Computed values

1. theta-Al2O3 [C2/m], F on O's site next to N on O's site, charge -1, spin 1/2, on the O site with 3 Al at a mean 1.83 Å and the O site with 4 Al at a mean 1.93 Å, about C1 symmetry, nucleus: O with 3 Al at 1.77 to 1.79 Å, 1.77 Å from the atom with the most spin: r2SCAN on HSE06 geometries (remark: this charge is never the stable one; in a test radical the isotropic part was over 25% off the all-electron value) isotropic ¹⁷O hyperfine coupling a -162 MHz, axial ¹⁷O hyperfine coupling b (A∥ = a + 2b) -11.4 MHz
2. monoclinic hafnium oxide, Sn–W defect pair (Sn_Hf–W_Hf), charge +1, spin 1/2, about C1 symmetry, nucleus: O with 1 W at 2.01 Å and 2 Hf at 2.17 to 2.24 Å, 2.01 Å from the atom with the most spin: PBEsol on HSE06 geometries isotropic ¹⁷O hyperfine coupling a 1.62 MHz, axial ¹⁷O hyperfine coupling b (A∥ = a + 2b) -6.08 MHz, quadrupole coupling eQVzz/h of ¹⁷O -2.73 MHz, net spin on the atom (in its Voronoi cell) 0.047 electrons